DFT results

the second transition state in the aqueous cleavage of the Si-C bond of SiF3-CH=CH2 (a cluster model of a low-k film, as made or after a plasma) by F⁻, 3 further explicit waters, etchant at 1 mol/L, associative path; at this point: Si-O forms
functional: ωB97M-V/SMD//B3LYP-D4
Si-C Wiberg bond order (bond to the leaving group): 0.73
IAO atomic charge at the Si centre: 1.92 e
IAO partial charge of the leaving carbon atom: -0.61 e
Wiberg bond order of the Si–O bond being formed: 0.09